Calculated properties

amorphous In-Ga-O with In:Ga = 1:2, O atom (bonded to 3 Ga; 3.04 Å from the defect) at an O vacancy holding one H (charge -1; as H on metal; the missing O was bonded to 1 In and 2 Ga; nearest metals Ga at 1.7 Å, Ga at 1.9 Å, In at 2.2 Å, In at 3.2 Å and Ga at 3.5 Å) | DFT (r2SCAN) (remark: such values missed their lab check; a learned potential made the glass; the structure isn't a minimum in HSE06; metals trap two of the electrons, and in HSE06 such forms are almost never as stable as charge +1) | ¹⁷O QCC (C_Q) 6.40 MHz | EFG tensor asymmetry 0.52
amorphous In-Ga-Zn oxide (In:Ga:Zn = 4:1:1), O atom (bonded to 2 In, 1 Ga and 1 Zn at 1.97 to 2.20 Å), defect-free, quenched sample 5 | LAK on r²SCAN geometries (remark: such values missed their lab check; a learned potential made the glass) | ¹⁷O QCC (C_Q) 2.51 MHz
amorphous In-Ga-Zn oxide (In:Ga:Zn = 2:3:1), O atom (bonded to 2 In and 1 Ga; 3.71 Å from the defect) at an O vacancy holding one H (charge -1; as H on metal; the missing O was bonded to 2 In and 2 Ga; nearest metals Ga at 1.8 Å, In at 2.4 Å, Ga at 2.5 Å, In at 3.1 Å and In at 3.3 Å) | LAK on r²SCAN geometries (remark: such values missed their lab check; a learned potential made the glass; it may ionize in a larger cell; metals trap two of the electrons, and in HSE06 such forms are almost never as stable as charge +1) | ¹⁷O QCC (C_Q) 5.66 MHz
amorphous In-Ga-O with In:Ga = 2:1, O atom (bonded to 1 In and 2 Ga; 2.94 Å from the defect) at interstitial H (charge +1; as a hydroxyl; nearest metals In at 2.5 Å, Ga at 2.6 Å, In at 2.6 Å, Ga at 2.8 Å and In at 2.8 Å) | DFT (r2SCAN) (remark: such values missed their lab check; a learned potential made the glass) | ¹⁷O QCC (C_Q) 6.46 MHz | EFG tensor asymmetry 0.16